| crystal | system | functional | remark | result |
|---|---|---|---|---|
| amorphous multicomponent oxide with In, Ga and Zn cations in a mole ratio of 3:1:1 | Ga atom (bonded to 4 O; 3.86 Å from the defect) at an O vacancy holding one H (charge -1; as H on metal; the missing O was bonded to 3 In and 1 Ga; nearest metals Ga at 1.4 Å, In at 2.0 Å, In at 2.5 Å, In at 3.6 Å and Ga at 3.9 Å) | r2SCAN | not checked against measurements; a learned potential made the glass; metals trap two of the electrons, and in HSE06 such forms are almost never as stable as charge +1; without the cell's charged background, about 0.2 eV higher per unit of positive charge; with the core hole its sign may differ | Ga 1s BE shift (initial state only) vs. mean Ga BE of the defect-free film -0.28 eV; Ga 1s binding energy shift in the initial-state approximation, relative to the same atom without the defect -0.13 eV |
| amorphous multicomponent oxide with In, Ga and Zn cations in a mole ratio of 2:2:1 | Ga atom (bonded to 4 O; 2.32 Å from the defect) at interstitial H (charge -1; as a hydroxyl; nearest metals Ga at 2.3 Å, In at 2.4 Å, In at 2.4 Å, Zn at 2.5 Å and Ga at 2.5 Å) | r2SCAN | not checked against measurements; a learned potential made the glass; it may ionize in a larger cell; metals trap two of the electrons, and in HSE06 such forms are almost never as stable as charge +1; without the cell's charged background, about 0.2 eV higher per unit of positive charge; with the core hole its sign may differ | Ga 1s BE shift (initial state only) vs. mean Ga BE of the defect-free film -0.14 eV; Ga 1s binding energy shift in the initial-state approximation, relative to the same atom without the defect 0.20 eV |
| amorphous In-Ga-Zn oxide (In:Ga:Zn = 1:3:2) | Ga atom (bonded to 4 O; 3.06 Å from the defect) at an O vacancy holding two H (charge +2; as one H on metal and a hydroxyl; the missing O was bonded to 2 In and 1 Ga; nearest metals Ga at 1.9 Å, In at 2.1 Å, In at 2.2 Å, Ga at 3.2 Å and Ga at 3.2 Å) | r2SCAN | not checked against measurements; a learned potential made the glass; without the cell's charged background, about 0.2 eV higher per unit of positive charge; with the core hole its sign may differ | Ga 1s BE shift (initial state only) vs. mean Ga BE of the defect-free film 0.26 eV; Ga 1s binding energy shift in the initial-state approximation, relative to the same atom without the defect 0.28 eV |
| amorphous multicomponent oxide with In, Ga and Zn cations in a mole ratio of 1:2:1 | Ga atom (bonded to 4 O; 3.58 Å from the defect) at an O vacancy holding two H (charge 0; as two H on metals; the missing O was bonded to 1 Ga and 3 Zn; nearest metals Zn at 1.7 Å, Zn at 1.9 Å, Zn at 1.9 Å, Ga at 2.4 Å and In at 3.5 Å) | r2SCAN | not checked against measurements; a learned potential made the glass; includes a lasting rearrangement of the glass; with the core hole its sign may differ | Ga 1s BE shift (initial state only) vs. mean Ga BE of the defect-free film 0.04 eV; Ga 1s binding energy shift in the initial-state approximation, relative to the same atom without the defect 0.06 eV |
| amorphous multicomponent oxide with In, Ga and Zn cations in a mole ratio of 2:1:1 | Ga atom (neighbours O at 1.82, 1.83, 1.85 and 1.98 Å; nearest metal In at 3.09 Å; 2.33 Å from the defect) at interstitial H (charge +1; as a hydroxyl; nearest metals Ga at 2.3 Å, Zn at 2.5 Å, In at 2.7 Å, Ga at 2.7 Å and Zn at 2.8 Å) | r2SCAN | not checked against measurements; a learned potential made the glass; without the cell's charged background, about 0.2 eV higher per unit of positive charge; with the core hole its sign may differ | Ga 1s BE shift (initial state only) vs. mean Ga BE of the defect-free film 0.31 eV; Ga 1s binding energy shift in the initial-state approximation, relative to the same atom without the defect 0.45 eV |
| low-density non-crystalline InGaZnO₄ (mass density 5.24 g/cm³) | Ga atom (bonded to 4 O; 3.82 Å from the defect) at interstitial H (charge -1; as H on metal; nearest metals Ga at 1.6 Å, Zn at 1.8 Å, Ga at 3.0 Å, Zn at 3.2 Å and Ga at 3.3 Å) | r2SCAN | not checked against measurements; a learned potential made the glass; usually not the lowest form at this charge; without the cell's charged background, about 0.2 eV higher per unit of positive charge; with the core hole its sign may differ | Ga 1s BE shift (initial state only) vs. mean Ga BE of the defect-free film -0.06 eV; Ga 1s binding energy shift in the initial-state approximation, relative to the same atom without the defect 0.19 eV |
| amorphous In-Ga-Zn oxide (In:Ga:Zn = 2:3:1) | Ga atom (neighbours O at 1.83, 1.89, 1.94 and 2.31 Å; H at 1.61 Å; nearest metal Ga at 2.90 Å; 1.61 Å from the defect) at interstitial H (charge -1; as H on metal; nearest metals Ga at 1.6 Å, Zn at 1.7 Å, Ga at 2.5 Å, Ga at 3.0 Å and In at 3.0 Å) | r2SCAN | not checked against measurements; a learned potential made the glass; usually not the lowest form at this charge; includes a lasting rearrangement of the glass; without the cell's charged background, about 0.2 eV higher per unit of positive charge; with the core hole its sign may differ | Ga 1s BE shift (initial state only) vs. mean Ga BE of the defect-free film -0.25 eV; Ga 1s binding energy shift in the initial-state approximation, relative to the same atom without the defect 0.23 eV |
| non-crystalline In-Ga oxide of metal composition In:Ga = 3:1 | Ga atom (bonded to 4 O; 3.76 Å from the defect) (the lower in shift of 2 such) at interstitial H (charge -1; as H on metal; nearest metals In at 1.9 Å, In at 2.0 Å, In at 3.2 Å, In at 3.4 Å and In at 3.5 Å) | r2SCAN | not checked against measurements; a learned potential made the glass; usually not the lowest form at this charge; without the cell's charged background, about 0.2 eV higher per unit of positive charge; with the core hole its sign may differ | Ga 1s BE shift (initial state only) vs. mean Ga BE of the defect-free film -0.26 eV; Ga 1s binding energy shift in the initial-state approximation, relative to the same atom without the defect -0.07 eV |
| amorphous Ga₂O₃ | Ga atom (bonded to 4 O; 2.75 Å from the defect) at interstitial H (charge -1; as H on metal; nearest metals Ga at 1.6 Å, Ga at 2.3 Å, Ga at 2.6 Å, Ga at 2.7 Å and Ga at 3.1 Å) | r2SCAN | not checked against measurements; a learned potential made the glass; usually not the lowest form at this charge; includes a lasting rearrangement of the glass; without the cell's charged background, about 0.2 eV higher per unit of positive charge; with the core hole its sign may differ | Ga 1s BE shift (initial state only) vs. mean Ga BE of the defect-free film 0.18 eV; Ga 1s binding energy shift in the initial-state approximation, relative to the same atom without the defect -0.07 eV |
| amorphous multicomponent oxide with In, Ga and Zn cations in a mole ratio of 4:2:3 | Ga atom (neighbours O at 1.81, 1.81 and 1.97 Å; H at 1.58 Å; nearest metal In at 2.91 Å; 1.58 Å from the defect) at an O vacancy holding one H (charge +1; as H on metal; the missing O was bonded to 1 In, 1 Ga and 1 Zn; nearest metals Ga at 2.0 Å, Zn at 2.0 Å, In at 2.2 Å, In at 3.2 Å and In at 3.3 Å) | r2SCAN | not checked against measurements; a learned potential made the glass; includes a lasting rearrangement of the glass; without the cell's charged background, about 0.2 eV higher per unit of positive charge; with the core hole its sign may differ | Ga 1s BE shift (initial state only) vs. mean Ga BE of the defect-free film 0.51 eV; Ga 1s binding energy shift in the initial-state approximation, relative to the same atom without the defect 0.46 eV |
| amorphous multicomponent oxide with In, Ga and Zn cations in a mole ratio of 3:1:2 | Ga atom (neighbours O at 1.87, 1.89, 1.91, 1.97 and 2.07 Å; nearest metal Ga at 2.95 Å), quenched, defect-free, sample ID 4 | r2SCAN | not checked against measurements; a learned potential made the glass | Ga 1s BE shift (initial state only) vs. mean Ga BE of the defect-free film -0.33 eV |
| non-crystalline Ga-Zn oxide of metal composition Ga:Zn = 5:1 | Ga atom (with a share of the trapped electrons; neighbours O at 1.86, 1.90 and 1.93 Å; nearest metal Ga at 2.80 Å; 1.54 Å from the defect) at an O vacancy (charge 0; the missing O was bonded to 2 Ga and 2 Zn; nearest metals Ga at 1.5 Å, Ga at 1.7 Å, Zn at 2.5 Å, Zn at 2.6 Å and Ga at 3.3 Å) | r2SCAN | not checked against measurements; a learned potential made the glass; with the core hole its sign may differ | Ga 1s BE shift (initial state only) vs. mean Ga BE of the defect-free film 0.58 eV; Ga 1s binding energy shift in the initial-state approximation, relative to the same atom without the defect 0.29 eV |
| non-crystalline Ga-Zn oxide of metal composition Ga:Zn = 2:1 | Ga atom (bonded to 4 O; 1.84 Å from the defect) at an O vacancy (charge +2; the missing O was bonded to 2 Ga and 2 Zn; nearest metals Ga at 1.8 Å, Zn at 2.3 Å, Zn at 2.6 Å, Ga at 2.6 Å and Zn at 3.0 Å) | r2SCAN | not checked against measurements; a learned potential made the glass; includes a lasting rearrangement of the glass; without the cell's charged background, about 0.2 eV higher per unit of positive charge; with the core hole its sign may differ | Ga 1s BE shift (initial state only) vs. mean Ga BE of the defect-free film 0.52 eV; Ga 1s binding energy shift in the initial-state approximation, relative to the same atom without the defect 0.50 eV |
| non-crystalline In-Ga oxide of metal composition In:Ga = 1:5 | Ga atom (bonded to 4 O; 3.40 Å from the defect) at interstitial H (charge -1; as H on metal; nearest metals Ga at 1.5 Å, Ga at 2.8 Å, Ga at 3.1 Å, Ga at 3.3 Å and In at 3.4 Å) | r2SCAN | not checked against measurements; a learned potential made the glass; usually not the lowest form at this charge; without the cell's charged background, about 0.2 eV higher per unit of positive charge; with the core hole its sign may differ | Ga 1s BE shift (initial state only) vs. mean Ga BE of the defect-free film 0.07 eV; Ga 1s binding energy shift in the initial-state approximation, relative to the same atom without the defect -0.02 eV |
| non-crystalline In-Ga oxide of metal composition In:Ga = 1:2 | Ga atom (bonded to 5 O; 3.52 Å from the defect) at interstitial H (charge +1; as a hydroxyl; nearest metals Ga at 2.5 Å, Ga at 2.5 Å, Ga at 2.7 Å, Ga at 3.3 Å and Ga at 3.5 Å) | r2SCAN | not checked against measurements; a learned potential made the glass; without the cell's charged background, about 0.2 eV higher per unit of positive charge; with the core hole its sign may differ | Ga 1s BE shift (initial state only) vs. mean Ga BE of the defect-free film -0.15 eV; Ga 1s binding energy shift in the initial-state approximation, relative to the same atom without the defect 0.06 eV |
| non-crystalline In-Ga oxide of metal composition In:Ga = 1:1 | Ga atom (bonded to 4 O; 3.17 Å from the defect) at interstitial H (charge -1; as H on metal; nearest metals In at 1.8 Å, Ga at 2.3 Å, Ga at 2.9 Å, In at 3.0 Å and Ga at 3.2 Å) | r2SCAN | not checked against measurements; a learned potential made the glass; usually not the lowest form at this charge; without the cell's charged background, about 0.2 eV higher per unit of positive charge; with the core hole its sign may differ | Ga 1s BE shift (initial state only) vs. mean Ga BE of the defect-free film -0.35 eV; Ga 1s binding energy shift in the initial-state approximation, relative to the same atom without the defect -0.11 eV |
| non-crystalline In-Ga oxide of metal composition In:Ga = 2:1 | Ga atom (bonded to 4 O; 3.73 Å from the defect) at interstitial H (charge +1; as a hydroxyl; nearest metals Ga at 2.4 Å, In at 2.4 Å, Ga at 2.6 Å, Ga at 2.6 Å and In at 2.8 Å) | r2SCAN | not checked against measurements; a learned potential made the glass; includes a lasting rearrangement of the glass; without the cell's charged background, about 0.2 eV higher per unit of positive charge; with the core hole its sign may differ | Ga 1s BE shift (initial state only) vs. mean Ga BE of the defect-free film 0.00 eV; Ga 1s binding energy shift in the initial-state approximation, relative to the same atom without the defect -0.11 eV |
| amorphous multicomponent oxide with In, Ga and Zn cations in a mole ratio of 1:1:2 | Ga atom (bonded to 5 O; 3.74 Å from the defect) at interstitial H (charge -1; as H on metal; nearest metals Zn at 1.5 Å, In at 2.0 Å, In at 3.3 Å, Zn at 3.6 Å and In at 3.7 Å) | r2SCAN | not checked against measurements; a learned potential made the glass; usually not the lowest form at this charge; includes a lasting rearrangement of the glass; without the cell's charged background, about 0.2 eV higher per unit of positive charge; with the core hole its sign may differ | Ga 1s BE shift (initial state only) vs. mean Ga BE of the defect-free film -0.38 eV; Ga 1s binding energy shift in the initial-state approximation, relative to the same atom without the defect -0.01 eV |
| non-crystalline Ga-Zn oxide of metal composition Ga:Zn = 1:2 | Ga atom (bonded to 4 O; 3.98 Å from the defect) at an O vacancy (charge 0; the missing O was bonded to 1 Ga and 2 Zn; nearest metals Ga at 1.5 Å, Zn at 1.6 Å, Zn at 2.0 Å, Ga at 3.1 Å and Zn at 3.6 Å) | r2SCAN | not checked against measurements; a learned potential made the glass; with the core hole its sign may differ | Ga 1s BE shift (initial state only) vs. mean Ga BE of the defect-free film -0.05 eV; Ga 1s binding energy shift in the initial-state approximation, relative to the same atom without the defect 0.11 eV |
| non-crystalline Ga-Zn oxide of metal composition Ga:Zn = 1:1 | Ga atom (bonded to 4 O; 2.52 Å from the defect) at interstitial H (charge -1; as a hydroxyl; nearest metals Zn at 2.3 Å, Ga at 2.3 Å, Ga at 2.5 Å, Ga at 3.2 Å and Zn at 3.3 Å) | r2SCAN | not checked against measurements; a learned potential made the glass; it may ionize in a larger cell; metals trap two of the electrons, and in HSE06 such forms are almost never as stable as charge +1; includes a lasting rearrangement of the glass; without the cell's charged background, about 0.2 eV higher per unit of positive charge; with the core hole its sign may differ | Ga 1s BE shift (initial state only) vs. mean Ga BE of the defect-free film -0.32 eV; Ga 1s binding energy shift in the initial-state approximation, relative to the same atom without the defect -0.35 eV |
| amorphous In-Ga-Zn oxide (In:Ga:Zn = 1:4:1) | Ga atom (neighbours O at 1.86, 1.86 and 1.88 Å; H at 1.60 Å; nearest metal Ga at 3.02 Å; 1.6 Å from the defect) at an O vacancy holding two H (charge 0; as two H on metals; the missing O was bonded to 3 Ga; nearest metals Ga at 1.8 Å, Ga at 2.0 Å, Ga at 2.4 Å, Ga at 2.8 Å and Zn at 3.2 Å) | r2SCAN | not checked against measurements; a learned potential made the glass; with the core hole its sign may differ | Ga 1s BE shift (initial state only) vs. mean Ga BE of the defect-free film 0.18 eV; Ga 1s binding energy shift in the initial-state approximation, relative to the same atom without the defect 0.02 eV |
| amorphous In-Ga-Zn oxide (In:Ga:Zn = 4:1:1) | Ga atom (bonded to 4 O; 3.72 Å from the defect) at an O vacancy (charge +2; the missing O was bonded to 3 In and 1 Zn; nearest metals In at 2.4 Å, In at 2.4 Å, In at 2.5 Å, Zn at 2.5 Å and Zn at 3.2 Å) | r2SCAN | not checked against measurements; a learned potential made the glass; without the cell's charged background, about 0.2 eV higher per unit of positive charge; with the core hole its sign may differ | Ga 1s BE shift (initial state only) vs. mean Ga BE of the defect-free film 0.10 eV; Ga 1s binding energy shift in the initial-state approximation, relative to the same atom without the defect -0.11 eV |